Calculated properties

formula & space group & method & share of the lattice thermal conductivity that is tunnelling between modes in r2SCAN at 300 K [%] & ratio of the best direction's lattice thermal conductivity to the worst's at 300 K by the Boltzmann equation in r2SCAN & lattice thermal conductivity in its worst direction at 300 K by the Boltzmann equation in r2SCAN [W/(m K)] & mean width of the phonons, as a share of their frequency, in r2SCAN at 300 K [%] & mean lattice thermal conductivity at 300 K by the Boltzmann equation in r2SCAN [W/(m K)] \\
\hline
Mg3TeO6 & R-3 & Boltzmann equation in r2SCAN & 7.22 & 1.00 & 8.37 & 1.6 & 8.37 \\
BaLa$_{2}$ZnO$_{5}$ & I4/mcm & Boltzmann equation in r2SCAN & 18.79 & 1.17 & 2.38 & 3.5 & 2.52 \\
Mg$_{2}$HgCdS$_{4}$ & I$\bar{4}$2m & Boltzmann equation in r2SCAN & 3.34 & 2.24 & 2.16 & 2.3 & 3.95 \\
Cu$_{2}$ZnSiS$_{4}$ & Pc & Boltzmann equation in r2SCAN & 2.47 & 1.17 & 5.77 & 2.6 & 6.14 \\
KZnSb & P6$_{3}$/mmc & Boltzmann equation in r2SCAN & 1.91 & 4.16 & 0.93 & 2.4 & 2.89 \\
Ca2BiScO6 & P21/c & Boltzmann equation in r2SCAN & 12.5 & 1.18 & 3.89 & 2.6 & 4.13 \\
Y$_{6}$WO$_{12}$ & R$\bar{3}$ & Boltzmann equation in r2SCAN & 11.9 & 1.33 & 4.06 & 2.5 & 4.51 \\
CuAl$_{3}$As$_{2}$Se$_{2}$ & P$\bar{4}$m2 & Boltzmann equation in r2SCAN & 0.77 & 2.12 & 5.92 & 1.1 & 10.35 \\